[PBEsol (partly with r2SCAN force constants) + T-matrix and Boltzmann transport] indium phosphide (InP), Sb atom occupying an In lattice site, neutral, 1e20 defects/cm³ (remark: the same calculation in r2SCAN missed its lab check; from a small supercell, whose images affect the defect strongly; the force constants are rough): ⟨τph-def⁻¹⟩ at 0.5 THz (IFC perturbation only) = 1.0 ns⁻¹, ⟨τph-def⁻¹⟩ at 1 THz (IFC perturbation only) = 57 ns⁻¹, ⟨τph-def⁻¹⟩ at 1.5 THz (IFC perturbation only) = 120 ns⁻¹, ⟨τph-def⁻¹⟩ at 2 THz (IFC perturbation only) = 41 ns⁻¹, ⟨τph-def⁻¹⟩ at 3 THz (IFC perturbation only) = 3.8 ns⁻¹
[HSE06 on r2SCAN geometries] a-Ga2O3, O atom (bonded to 3 Ga; 3.63 Å from the defect) at an O vacancy holding two H (charge +2; as one H on metal and a hydroxyl; the missing O was bonded to 3 Ga; nearest metals Ga at 1.8 Å, Ga at 1.9 Å, Ga at 2.4 Å, Ga at 3.1 Å and Ga at 3.5 Å) (remark: such values missed their lab check; a learned potential made the glass): ¹⁷O quadrupolar coupling constant C_Q = 4.84 MHz
[DD-r2SCAN] 4H-SiC (space group P63mc), N on C's site next to P on Si's site, in its lowest form at each charge (remark: not checked against measurements): defect relaxation volume for q = 0 = 0.3 Å^3, dE_f/dε for biaxial strain in the (001) plane, tension positive, q = 0 = -57 meV/%, strain sensitivity of the defect formation energy under [100] uniaxial tensile stress, signed minimum over orientations (q = 0) = -62 meV/%, rate of change of the formation energy with uniaxial-stress tensile strain along [100], q = 0, highest value over orientations = 56 meV/%
[HSE06 hybrid DFT] quartz (SiO2) (space group P3_221, trigonal), Al–Cu defect pair (Al_Si–Cu_i), charge +1, spin 1/2, about C1 symmetry, nucleus: Si with 4 O at 1.59 to 1.64 Å, 2.8 Å from the atom with the most spin: spin density integrated over the atom's Voronoi cell = 0.002 electrons, atomic d spin population ρd (PAW sphere) = 0.001 electrons
[r2SCAN meta-GGA] Ag atom dissolved interstitially in amorphous Cu50Ta50, relaxed from the largest voids, mean over sites (remark: not checked against measurements; a learned potential made the glass): solution energy referenced to bulk Ag = 1.11 eV, E_sol at the saddle point of the easiest hop, referenced to bulk Ag = 2.39 eV
[r2SCAN+rVV10] Cu (111), bare, reaction Hf(OiPr)4 → Hf(OiPr)3* + OiPr* (Hf(OiPr)4 = tetraisopropoxohafnium), 1.48 nm² cell (remark: this method missed its lab check on barriers): ΔE‡ (from the adsorbed state) = 0.55 eV, ΔETS (vs. separated reactants) = -1.44 eV
[scalar-relativistic r2SCAN] isolated system of one neutral carbon atom and one neutral cobalt atom, lowest electronic state found, relative to the separate atoms (remark: not checked against measurements; r2SCAN's free Co atom has a configuration that isn't the lowest in CCSD(T)): interaction energy at a separation of 1.2 Å = -0.109 eV, interaction energy at a separation of 1.3 Å = -2.447 eV, interaction energy at a separation of 1.4 Å = -3.540 eV
[transition-state theory on ωB97M-V//r2SCAN+rVV10] NH2/NH-terminated amorphous Si3N4 (4.3 NH2/nm², 4.3 NH/nm²), Mo(CO)6 adsorbed on a full inhibitor layer of methanesulfonic acid (bound by MeSO3H + NH2* → CH3SO3* + NH3; 3.4 per nm²), less one molecule per cell,, 1.16 nm² cell, gas at 10 Pa (remark: not checked against measurements; one patch of a glass that a learned potential made; the slab has a lower form; with estimated vibrations): log10 of the equilibrium fractional coverage by the intact molecule at 250 °C, ignoring reactions = -6.1
[r2SCAN+rVV10] tetragonal (P42/nmc) ZrO2 doped with 6.25 at.% Ti (cation basis), clamped to the polar phase's (001) plane at -3% biaxial strain, in its own lowest orientation, one quasi-random Zr30Ti2O64 cell: Ti effective coordination number = 4.3, mean interatomic distance from Ti to its bonded neighbors = 1.883 Å, Zr effective coordination number = 6.4, mean interatomic distance from Zr to its bonded neighbors = 2.127 Å, O effective coordination number = 3.1, mean interatomic distance from O to its bonded neighbors = 2.108 Å
[r2SCAN meta-GGA] HfZrO4 (space group Pc), Ga on Hf's site, net spin 1 μB at charge -2 and 0 μB at charge -3 (remark: one charge is never the lowest (negative U); the same atoms are lower as another defect; this method missed its lab check): trap level Et − Ev (−2/−3) = 4.42 eV, trap depth Ec − Et (−2/−3) = 0.05 eV
[HSE06 on r2SCAN geometries] amorphous InGaZnO4 of low density (5.53 g/cm³), Zn atom (with a share of the trapped electrons; neighbours O at 1.93 and 1.97 Å; nearest metal Ga at 2.34 Å; 1.66 Å from the defect) at an O vacancy (charge 0; the missing O was bonded to 2 Ga and 3 Zn; nearest metals Zn at 1.7 Å, Ga at 1.7 Å, Ga at 2.3 Å, Zn at 2.4 Å and Zn at 2.5 Å) (remark: such values missed their lab check; a learned potential made the glass): ⁶⁷Zn NMR quadrupolar coupling parameter C_Q = 48.3 MHz, asymmetry parameter η of the electric field gradient tensor = 0.70
[PBEsol + Landauer transport] Σ17 (334)[1-10] symmetric tilt grain boundary in CsCl-type RuAl (remark: the same calculation in r2SCAN missed its lab check on pure metals' clean boundaries): specific resistance = 0.907 fΩ m², average electron reflection coefficient = 55.6 %, specific Landauer conductance (per unit area) = 0.6130 ×10¹⁵ S/m²
[HSE06 on r2SCAN+rVV10 geometries] polar Pca2₁ Hf0.5Zr0.5O2 containing Mg on 3.12% of cation sites together with compensating O-site vacancies on 1.56% of O sites, (001) film at 0% biaxial strain, one quasi-random Zr16Hf15MgO63 cell (remark: not checked against measurements): calculated bandgap energy (counting any defect levels) = 5.3 eV
[HSE06 on r2SCAN geometries] non-crystalline In–Ga–Zn oxide with [In]:[Ga]:[Zn] = 1:3:6, O atom (bonded to 1 Ga and 2 Zn; 3.12 Å from the defect) at an O vacancy holding one H (charge -1; as H on metal; the missing O was bonded to 1 Ga and 3 Zn; nearest metals Zn at 1.4 Å, Zn at 1.4 Å, Zn at 1.6 Å, Zn at 3.4 Å and Zn at 3.4 Å) (remark: such values missed their lab check; a learned potential made the glass; metals trap two of the electrons, and in HSE06 such forms are almost never as stable as charge +1): ¹⁷O quadrupolar coupling constant C_Q = 5.00 MHz
[r2SCAN on r2SCAN+rVV10 geometries] Si(111), with one H on each top Si atom, surface Si atom (bonded to 4 Si; 0.8 Å below the surface's top heavy atom; one of 9 alike): Bader charge on Si in the ground state = -0.06 e, Bader charge on Si in the core-hole state, including the charge of the hole = -1.57 e
[r2SCAN meta-GGA] amorphous gallium zinc oxide with an atomic Ga:Zn ratio of 1:2, O atom (bonded to 1 Ga and 3 Zn; 3.85 Å from the defect) at interstitial H (charge +1; as a hydroxyl; nearest metals Zn at 2.3 Å, Zn at 2.4 Å, Ga at 2.5 Å, Zn at 2.5 Å and Zn at 2.6 Å) (remark: such values missed their lab check; a learned potential made the glass): ¹⁷O quadrupolar coupling constant C_Q = 2.69 MHz, asymmetry parameter η of the electric field gradient tensor = 0.77
[harmonic transition-state theory on rev-vdW-DF2] reaction of adsorbed Ti(CH3)Cl3 with adsorbed AlH3 to give adsorbed Ti(CH3)Cl2 and adsorbed AlH3Cl on Al-terminated γ-TiAl(110) (remark: this method missed its lab check on barriers; a bond is so stretched that an adsorbate may be little more than its pieces): log10(k_rev/s⁻¹) at 300 °C, per site at unit coverages = 1.6
[RPBE] atomic F adsorbed on TiN(111), with a full layer of O in the places of the next N, coverage 1.08 per nm² (remark: not checked against measurements; an idealized termination; a bond of the surface opens): electronic adsorption energy ΔE_ads, exothermic negative = -5.07 eV, binding energy relative to ½ F2 (negative = more stable than ½ F2) = -4.09 eV
[HSE06 on r2SCAN geometries] non-crystalline In–Ga–Zn oxide with [In]:[Ga]:[Zn] = 2:1:3, O atom (bonded to 1 Ga and 3 Zn; 2.89 Å from the defect) at an O vacancy holding one H (charge +1; as H on metal; the missing O was bonded to 1 In and 2 Zn; nearest metals Zn at 2.0 Å, Zn at 2.2 Å, In at 2.5 Å, Zn at 3.0 Å and In at 3.1 Å) (remark: such values missed their lab check; a learned potential made the glass): ¹⁷O quadrupolar coupling constant C_Q = -3.54 MHz
[ωB97M-V//PBE0-D3(BJ)] gas-phase reaction Al(N(CH3)2)F2 → Al(CH3NCH2)F + HF (remark: not checked against measurements): molar enthalpy of reaction at 298 K = 355.5 kJ mol⁻¹
[binary-encounter-Bethe (BEB) theory on Hartree-Fock orbitals with an ωB97M-V threshold] gaseous Ni(MeCp)H, name: hydrido(methylcyclopentadienyl)nickel (remark: not checked against measurements; its ionization threshold is unsure; Hartree-Fock's electronic state may differ from DFT's): total electron impact ionisation cross-section at 70 eV = 15.9 Å², total electron impact ionisation cross-section at 100 eV = 15.7 Å², total electron impact ionisation cross-section at 200 eV = 12.8 Å², total electron impact ionisation cross-section at 500 eV = 7.86 Å², total electron impact ionisation cross-section at 1000 eV = 4.88 Å²
[harmonic transition-state theory on optB88-vdW//rev-vdW-DF2] the reaction Mo(acac)* → Mo* + acac* on Mo(321), acac: acetylacetonate (remark: the same calculation in rev-vdW-DF2 missed its lab check on barriers): decadic logarithm of the forward rate coefficient in s⁻¹ at 200 °C = 9.1, decadic logarithm of the forward rate coefficient in s⁻¹ at 300 °C = 9.9, decadic logarithm of the forward rate coefficient in s⁻¹ at 400 °C = 10.4, log10(k_rev/s⁻¹) at 300 °C, per site at unit coverages = 9.8
[RPBE//rev-vdW-DF2] WOF4 (space group I4, tetragonal) (remark: not checked against measurements; has imaginary modes): harmonic enthalpy of formation at 298 K from solid W, O2 gas at 1 bar and F2 gas at 1 bar = -2.507 eV per atom
[harmonic transition-state theory on optB88-vdW//rev-vdW-DF2] the reaction CH3O* → CH3* + O* on Si-terminated TaSi2(10-12) (remark: the same calculation in rev-vdW-DF2 missed its lab check on barriers; a structure isn't fully relaxed; the surface itself rearranges): decadic logarithm of the forward rate coefficient in s⁻¹ at 200 °C = 2.1, decadic logarithm of the forward rate coefficient in s⁻¹ at 300 °C = 4.1, decadic logarithm of the forward rate coefficient in s⁻¹ at 400 °C = 5.6